Calculations on Ta$_4$WN$_4$Cl$_4$ [P3m1] (under 6 GPa pressure) with vdW-DF-cx yield a density of states within about 0.4 eV of the Fermi level of 0.466 states/eV per atom.
Calculations on InBP2 [P3m1] with optB88-vdW yield a density of states within about 0.4 eV of the Fermi level of 0.096 states/eV per atom.
With revPBE, we obtain for Rh$_2$Ni$_3$Al$_{10}$ [P4/mmm] (biaxial ε$_∥$ = +4.5%, (001) plane) a density of states within about 0.4 eV of the Fermi level of 0.407 states/eV per atom.
Calculations on V$_5$B$_2$Si T2 phase ((100) plane strained biaxially by +1.6%, remaining dimensions unchanged) with PBEsol yield a density of states within about 0.4 eV of the Fermi level of 0.486 states/eV per atom, an energy relative to the unstrained cell of 9.928 meV/atom and a mean in-plane stress, positive in tension of 8.755 GPa.
Calculations on nickel diselenide [Pa$\bar{3}$] ((111) plane strained biaxially by +3%, remaining dimensions unchanged) with LDA yield a density of states within about 0.4 eV of the Fermi level of 0.656 states/eV per atom.
With PBE, we obtain for PbRuO$_3$ [Imma] a density of states within about 0.4 eV of the Fermi level of 0.582 states/eV per atom, a spin polarisation near the Fermi level of -27.95 % and a largest spin moment on one atom of 0.888 μB.
Calculations on Nb$_2$Co$_2$CuAg [Pmma] (applied [100]–[010] shear of +3%) with r2SCAN+rVV10 yield a density of states within about 0.4 eV of the Fermi level of 0.955 states/eV per atom, a spin polarisation near the Fermi level of -0.58 % and a largest spin moment on one atom of 1.668 μB.
With PBE, we obtain for Hf$_2$Zr$_3$Se$_{10}$ [R$\bar{3}$m] a density of states within about 0.4 eV of the Fermi level of 0.335 states/eV per atom.